## Fe<sub>4</sub>Rh<sub>5</sub>Zn [P4/mmm], (101)-oriented surface, 11.6 Å thick film
hybrid DFT (HSE06) results
remark: doubtful: it includes the strain energy of another functional's geometry
surface energy: 2.35 J/m²

## Ni<sub>6</sub>In<sub>2</sub>SnSb [P-6m2]
PET-OMat-S (machine-learned potential) results
elastic constant C44: 44.51 GPa
Poisson's ratio (Hill average): 0.332
longitudinal speed of sound in a polycrystal: 4.618 km/s
transverse speed of sound in a polycrystal: 2.317 km/s
elastic Debye temperature: 308.1 K

## TiCo<sub>2</sub>Al [Imm2], (100)-oriented surface, 4.6 Å thick film
PET-OMat-S (machine-learned potential) results
surface energy: 2.38 J/m²

## MgSn<sub>7</sub>O<sub>8</sub> [Amm2]
DFT (LDA) results
hole mass (harmonic mean over directions): 2.215 m_e

## Pd<sub>9</sub>CuBi<sub>2</sub> [P4/mmm], He<sub>i</sub>[0], periodic cell with 24 atoms
DFT (PBEsol) results
density of states within about 0.4 eV of the Fermi level: 0.577 states/eV per atom

## RbUAuSe3 [Cmcm], (110) surface, 7.9 Å film
DFT (LDA) results
magnetic moment: 0.33 μB per atom

## Ga4Al2N5As [P3m1]
DFT (r2SCAN) results
density of states within about 0.4 eV of the Fermi level: 0.081 states/eV per atom

## Hf<sub>3</sub>Ta<sub>2</sub>NbC<sub>6</sub> [P3m1], Sc<sub>Ta</sub> (site 1 of 2), on 1 of 6 sublattice sites
hybrid DFT (HSE06) results
remark: doubtful: it includes the strain energy of another functional's geometry
substitution energy: -0.38 eV